Q: What does r2SCAN meta-GGA give for SrCaAu2P2 (space group Imm2)?
A: The atomic volume is 22 Å³ per atom.